Calculated properties

Q: What does r²SCAN give for BaP3 in C2/m?
A: The second-order elastic constant C46 is 3.1 GPa.